Calculated properties

HSE gives BiInGe2Te6 (space group R3) a computed least direct gap of 1.59 eV. r²SCAN gives MoO2F2 (molybdenum dioxydifluoride) (space group R3c) (window: 700 1400) a scattering efficiency of the strongest Raman line between 700 and 1400 cm⁻¹ of 1112.4 10⁻⁹ per cm and steradian, a scattering efficiency of all the Raman lines between 700 and 1400 cm⁻¹, longitudinal ones aside of 2066.5 10⁻⁹ per cm and steradian, a share of the strongest Raman line between 700 and 1400 cm⁻¹ in the spectrum's area of 38 % and a highest vibration at Γ, without the longitudinal shift of 1035 cm⁻¹. r²SCAN predicts that LiSr4B3P6 (space group Im-3m) has a change of the mean refractive index with pressure of 31.57 10⁻³ per GPa, a largest stress-optic coefficient of 6.16 per TPa, a largest acousto-optic figure of merit for longitudinal sound of 23.22 10⁻¹⁵ s³/kg and a largest Brillouin figure n⁷p²/ρv of 1296.5 10⁻⁹ m² s/kg. Boltzmann equation in PET-MAD, on a structure that the potential relaxed and DFT didn't predicts that Au1 Sc1 Si1 (space group F-43m) (temperature: 300) has a mean lattice thermal conductivity at 300 K by the Boltzmann equation in a learned potential of 11.99 W/(m K), a lattice thermal conductivity in its best direction at 300 K by the Boltzmann equation in a learned potential of 11.99 W/(m K), a lattice thermal conductivity in its worst direction at 300 K by the Boltzmann equation in a learned potential of 11.99 W/(m K), a ratio of the best direction's lattice thermal conductivity to the worst's at 300 K by the Boltzmann equation in a learned potential of 1.00, a mean lattice thermal conductivity with one isotope of each element at 300 K by the Boltzmann equation in a learned potential of 12.04 W/(m K) and a mean width of the phonons, as a share of their frequency, at 300 K by the Boltzmann equation in a learned potential of 0.85 %. r²SCAN gives AlN (aluminium nitride) (space group P3m1) an electronic permittivity of 4.23, a lowest optical vibration at Γ of 47 cm⁻¹, a highest vibration at Γ, with the longitudinal shift of 918 cm⁻¹ and a mean frequency of the polar vibrations of 662 cm⁻¹. As measured, AlN (P63mc) has an electronic permittivity of 4.6. HSE predicts that Ge2 O6 Pd1 (space group P4_2/mnm) has a computed band gap of 2.81 eV. HSE predicts that Ca1 N5 O1 Ta3 (space group Cmcm) has an energy of formation of -1.45 eV per atom. r²SCAN gives NiCo2O4 (space group Imma) a bulk modulus of 221 GPa. r²SCAN predicts that O6 Rh1 Sc3 (space group R-3) (temperature: 300) has a lattice thermal conductivity along c at 300 K by the Boltzmann equation in r2SCAN of 15.63 W/(m K). Boltzmann equation in r2SCAN, with Si's mass set to 50.4 predicts that GaSi2PO2N4 (space group P1) (temperature: 300, mass of: Si, mass: 50.4) has a share of the lattice thermal conductivity that is tunnelling between modes at 300 K by the Boltzmann equation in r2SCAN, with one element's mass changed of 0.26 %, a share of the heat-carrying phonons' scattering that is by four-phonon collisions at 300 K by the Boltzmann equation in r2SCAN, with one element's mass changed of 5.4 %, a free path beyond which half of the heat is carried at 300 K by the Boltzmann equation in r2SCAN, with one element's mass changed of 291.3 nm, a lattice thermal conductivity along a at 300 K by the Boltzmann equation in r2SCAN, with one element's mass changed of 39.36 W/(m K), a lattice thermal conductivity along b at 300 K by the Boltzmann equation in r2SCAN, with one element's mass changed of 36.55 W/(m K) and a lattice thermal conductivity along c at 300 K by the Boltzmann equation in r2SCAN, with one element's mass changed of 45.48 W/(m K). r²SCAN predicts that Be3 Ta1 (space group R-3m) has a density of 8.32 g/cm³, an energy above competing phases of -47 meV/atom, a cohesive energy of 5.10 eV/atom and a states at Fermi level of 0.25 per eV per atom. When it is measured, the density is 8.345 g/cm³ (X-ray density). r2SCAN+rVV10 gives Au2 Hf1 (space group I4/mmm) (remark: the magnetic order is undecided) a largest atomic moment of 0.09 μB, a magnetisation of 0.04 T, a size of the spin polarisation at Fermi level of 26 % and a lead of parallel spins over the best other order of 3.8 meV per magnetic atom. r2SCAN+U predicts that Cu1 O2 Rh1 (space group P6_3/mmc) has a lattice thermal conductivity along a at 300 K by the Boltzmann equation in r2SCAN+U of 75.55 W/(m K), a lattice thermal conductivity along b at 300 K by the Boltzmann equation in r2SCAN+U of 75.55 W/(m K), a lattice thermal conductivity along c at 300 K by the Boltzmann equation in r2SCAN+U of 62.26 W/(m K), a lattice thermal conductivity in its best direction at 300 K by the Boltzmann equation in r2SCAN+U of 75.55 W/(m K), a free path beyond which half of the heat is carried at 300 K by the Boltzmann equation in r2SCAN+U of 97.9 nm and a mean lattice thermal conductivity with one isotope of each element at 300 K by the Boltzmann equation in r2SCAN+U of 74.02 W/(m K). r²SCAN gives Nb1 Tc2 W1 (space group Fm-3m) a density of 12.64 g/cm³, an energy above competing phases of 16 meV/atom, a cohesive energy of 6.93 eV/atom and a states at Fermi level of 0.72 per eV per atom. r2SCAN+rVV10 predicts that ordered Cs0.5Na0.5SnSb (space group P3m1) (temperature: 300) has a lattice thermal conductivity in its best direction at 300 K by the Boltzmann equation in r2SCAN of 1.05 W/(m K), a mean lattice thermal conductivity with one isotope of each element at 300 K by the Boltzmann equation in r2SCAN of 0.92 W/(m K), a share of the heat-carrying phonons' scattering that is by four-phonon collisions at 300 K by the Boltzmann equation in r2SCAN of 14.9 %, a free path beyond which half of the heat is carried at 300 K by the Boltzmann equation in r2SCAN of 11.6 nm, a lattice thermal conductivity along a at 300 K by the Boltzmann equation in r2SCAN of 1.05 W/(m K) and a lattice thermal conductivity along b at 300 K by the Boltzmann equation in r2SCAN of 1.05 W/(m K). r²SCAN predicts that KTe2O6 (space group C2/m) has a density of 4.97 g/cm³, an energy above competing phases of -36 meV/atom and a cohesive energy of 3.76 eV/atom. r2SCAN, for the best-conducting or the mean polarisation predicts that Sc7O2N5 (space group P-1) has an energy of the lowest plasmon for the best-conducting or the mean polarisation of 2.00 eV. r²SCAN predicts that Ba1 O4 Ru1 (space group P2_1/c) has a shear modulus of 18 GPa and a Young's modulus of 49 GPa. r²SCAN gives As1 S1 Sc2 (space group P4/mmm) a volume of 19.1 Å³ per atom. r²SCAN gives Be2 Ni3 Zn1 (space group P4/mmm) a net moment of 0.00 μB per atom. r2SCAN+U predicts that Fe1 Mn1 O3 (space group Ibca) has a shear modulus of 81 GPa and a Young's modulus of 212 GPa. r²SCAN predicts that Y2GaSbO7 (space group Imma) has a shear modulus of 104 GPa and a Young's modulus of 265 GPa. r²SCAN gives the (101) surface of VMoH4 (space group P4/mmm) a work function of 4.43 eV. r2SCANh gives La3Bi5Tc8O40 (space group P1) a computed least direct gap of 2.90 eV, a computed band gap with spin-orbit coupling of 2.89 eV, a density of 5.36 g/cm³ and an energy above competing phases of 21 meV/atom.